Simulation summary

Compound, Symmetry, Method, Result
Ti4GaSn, P-6m2, DFT-PBEsol, elastic stiffness constant C33 240.4 GPa; elastic stiffness constant C44 61.89 GPa; Poisson's ratio from the Hill-averaged bulk and shear moduli 0.279; v_L (polycrystal) 5.853 km/s; polycrystalline transverse sound velocity 3.243 km/s; elastic-constant Debye temperature T_D 420.8 K
Sc2SbBi, P6_3/mmc, HSE03, elastic stiffness constant C33 112.5 GPa; elastic stiffness constant C44 55.82 GPa; Poisson's ratio from the Hill-averaged bulk and shear moduli 0.255
Ba2NiO4, I4/mmm, DFT-HSE06, elastic stiffness constant C33 139.6 GPa; elastic stiffness constant C44 39.25 GPa; Poisson's ratio from the Hill-averaged bulk and shear moduli 0.269
Ti5Si3O, P6_3/mcm, DFT-HSE06, elastic stiffness constant C33 344.3 GPa; elastic stiffness constant C44 128.7 GPa; Poisson's ratio from the Hill-averaged bulk and shear moduli 0.209
C40 tantalum digermanide, -, DFT-PBEsol, elastic stiffness constant C33 425.0 GPa; elastic stiffness constant C44 107.9 GPa; Poisson's ratio from the Hill-averaged bulk and shear moduli 0.215; v_L (polycrystal) 5.312 km/s; polycrystalline transverse sound velocity 3.201 km/s; elastic-constant Debye temperature T_D 419.8 K
Sc4IrBi2, I4/mcm, DFT-PBEsol, elastic stiffness constant C33 135.5 GPa; elastic stiffness constant C44 21.20 GPa; Poisson's ratio from the Hill-averaged bulk and shear moduli 0.294; v_L (polycrystal) 3.611 km/s; polycrystalline transverse sound velocity 1.951 km/s; elastic-constant Debye temperature T_D 226.0 K
W2PtAl3, R-3m, DFT-r2SCAN, elastic stiffness constant C33 486.6 GPa; elastic stiffness constant C44 125.2 GPa; Poisson's ratio from the Hill-averaged bulk and shear moduli 0.242; v_L (polycrystal) 5.624 km/s; polycrystalline transverse sound velocity 3.281 km/s; elastic-constant Debye temperature T_D 443.0 K
NbIr2Rh, P4/mmm, optB88-vdW, elastic stiffness constant C33 469.6 GPa; elastic stiffness constant C44 217.4 GPa; Poisson's ratio from the Hill-averaged bulk and shear moduli 0.246
Ti2MoP2, P4/mbm, DFT-r2SCAN, elastic stiffness constant C33 289.2 GPa; elastic stiffness constant C44 120.9 GPa; Poisson's ratio from the Hill-averaged bulk and shear moduli 0.251; v_L (polycrystal) 7.363 km/s; polycrystalline transverse sound velocity 4.244 km/s; elastic-constant Debye temperature T_D 580.7 K
KCuH2, I-42d, DFT-r2SCAN, elastic stiffness constant C33 48.48 GPa; elastic stiffness constant C44 16.86 GPa; Poisson's ratio from the Hill-averaged bulk and shear moduli 0.293; v_L (polycrystal) 4.314 km/s; polycrystalline transverse sound velocity 2.335 km/s; elastic-constant Debye temperature T_D 327.2 K
IrPd2Te6, P-31m, DFT-PBEsol, elastic stiffness constant C33 79.88 GPa; elastic stiffness constant C44 32.25 GPa; Poisson's ratio from the Hill-averaged bulk and shear moduli 0.299; v_L (polycrystal) 3.489 km/s; polycrystalline transverse sound velocity 1.869 km/s; elastic-constant Debye temperature T_D 215.7 K
Hf3N, P6_322, DFT-PBEsol, elastic stiffness constant C33 302.3 GPa; elastic stiffness constant C44 85.39 GPa; Poisson's ratio from the Hill-averaged bulk and shear moduli 0.283; v_L (polycrystal) 4.547 km/s; polycrystalline transverse sound velocity 2.503 km/s; elastic-constant Debye temperature T_D 323.5 K
Hf4ZnInC2, P-6m2, DFT-PBEsol, elastic stiffness constant C33 233.5 GPa; elastic stiffness constant C44 49.70 GPa; Poisson's ratio from the Hill-averaged bulk and shear moduli 0.268; v_L (polycrystal) 4.519 km/s; polycrystalline transverse sound velocity 2.544 km/s; elastic-constant Debye temperature T_D 330.4 K
La2Ag2SiSn, P3m1, DFT-PBEsol, elastic stiffness constant C33 79.24 GPa; elastic stiffness constant C44 49.76 GPa; Poisson's ratio from the Hill-averaged bulk and shear moduli 0.277; v_L (polycrystal) 4.163 km/s; polycrystalline transverse sound velocity 2.312 km/s; elastic-constant Debye temperature T_D 265.5 K
Ta2WC3, I4/mmm, DFT-PBEsol, elastic stiffness constant C33 807.4 GPa; elastic stiffness constant C44 165.1 GPa; Poisson's ratio from the Hill-averaged bulk and shear moduli 0.245; v_L (polycrystal) 6.576 km/s; polycrystalline transverse sound velocity 3.822 km/s; elastic-constant Debye temperature T_D 573.0 K
RhTeBr, R3m, r²SCAN+rVV10, elastic stiffness constant C33 33.66 GPa; elastic stiffness constant C44 9.06 GPa; Poisson's ratio from the Hill-averaged bulk and shear moduli 0.283